DFT results

| crystal | case | theory | remark | transition level above valence band of amorphous InGaZnO4 (+2/0) [eV] | transition level below conduction band of amorphous InGaZnO4 (+2/0) [eV] | transition level above valence band of amorphous SiO2 (+2/0) [eV] | transition level below conduction band of amorphous SiO2 (+2/0) [eV] |
|---|---|---|---|---|---|---|---|
| V_O defect in the interface region of a-SiO2 on a-InGaZnO4, interface model 2 | distance to interface 1 = 5.7 Å, in a-SiO2, Si coordination number 2 | HSE06 hybrid DFT | one site in one model; this method missed its lab check | 1.64 | 0.98 | 2.80 | 4.67 |